{"compound": "bilayer van der Waals heterostructure of Bi2Se3 on InSe in the antiparallel AbbA AcBaC configuration", "system": "site letters run upward, cations lowercase and anions uppercase, layers constrained to equal in-plane lattice constants", "method": "optB86b-vdW", "remark": "not checked against measurements; sensitive to the choice of valence shells", "energy relative to AbbA BaCbA stacking [meV per unit cell]": 91.46, "vertical separation between the closest atomic planes of neighboring layers [Å]": 3.659}